Task: estimate the DFT (r2SCAN) result for Mg<sub>2</sub>Au<sub>4</sub>GaSn intermetallic (space group R-3m).
Answer: minimum Au–Ga interatomic distance 2.73 angstrom, minimum Mg–Au interatomic distance 2.77 angstrom and minimum Au–Sn interatomic distance 2.93 angstrom

Task: estimate the DFT (r2SCAN) result for Ag<sub>5</sub>Zn<sub>2</sub>Al intermetallic (space group Pbam).
Answer: minimum Ag–Al interatomic distance 2.70 angstrom and minimum Ag–Zn interatomic distance 2.76 angstrom

Task: estimate the DFT (r2SCAN) result for the yttrium zirconium phosphide Y<sub>2</sub>ZrP<sub>3</sub> (space group I4/mmm).
Answer: minimum Zr–P interatomic distance 2.68 angstrom and minimum Y–P interatomic distance 2.76 angstrom

Q: What does DFT (r2SCAN) give for the calcium magnesium palladium silicide CaMgPd<sub>2</sub>Si<sub>2</sub> (space group P-3m1)?
A: The minimum Pd–Si interatomic distance is 2.46 angstrom, the minimum Mg–Pd interatomic distance is 2.74 angstrom and the minimum Ca–Si interatomic distance is 3.20 angstrom.

Task: estimate the DFT (r2SCAN) result for the potassium palladium neptunium sulfide K<sub>2</sub>Pd<sub>2</sub>NpS<sub>4</sub> (space group C2/m).
Answer: minimum Pd–S interatomic distance 2.35 angstrom, minimum Np–S interatomic distance 2.73 angstrom and minimum K–S interatomic distance 3.31 angstrom

Task: estimate the DFT (r2SCAN) result for PbBiInO6 (space group P42nm).
Answer: minimum Bi–O interatomic distance 2.11 angstrom, minimum In–O interatomic distance 2.15 angstrom and minimum Pb–O interatomic distance 2.16 angstrom

Q: What does DFT (r2SCAN) give for Ac<sub>4</sub>F<sub>2</sub>O<sub>2</sub>Se<sub>3</sub> (space group P-3m1)?
A: The minimum Ac–O interatomic distance is 2.46 angstrom, the minimum Ac–F interatomic distance is 2.50 angstrom and the minimum Ac–Se interatomic distance is 3.26 angstrom.

Task: estimate the DFT (r2SCAN) result for the plutonium iridium boride PuIr<sub>4</sub>B<sub>4</sub> (space group P4<sub>2</sub>/n).
Answer: shortest B–B bond length 1.86 angstrom, minimum Ir–B interatomic distance 2.09 angstrom and minimum Pu–B interatomic distance 2.88 angstrom

Task: estimate the DFT (r2SCAN) result for Zr<sub>2</sub>Ni<sub>6</sub>Cu intermetallic (space group C2/m).
Answer: shortest Ni–Ni bond length 2.34 angstrom, minimum Ni–Cu interatomic distance 2.35 angstrom and minimum Zr–Ni interatomic distance 2.71 angstrom

Task: estimate the DFT (r2SCAN) result for HfTi2Ni2Pd2As4 (space group Pm).
Answer: minimum Ni–As interatomic distance 2.33 angstrom, minimum Pd–As interatomic distance 2.48 angstrom, minimum Ti–As interatomic distance 2.48 angstrom and minimum Hf–As interatomic distance 2.66 angstrom

Q: What does DFT (r2SCAN) give for Ni<sub>4</sub>RuAl<sub>5</sub> intermetallic (space group P4/mmm)?
A: The minimum Ni–Al interatomic distance is 2.49 angstrom and the minimum Ru–Al interatomic distance is 2.53 angstrom.

Q: What does r²SCAN+rVV10 give for RuSb<sub>2</sub>Te (space group Immm)?
A: The minimum Ru–Te interatomic distance is 2.56 angstrom and the minimum Ru–Sb interatomic distance is 2.64 angstrom.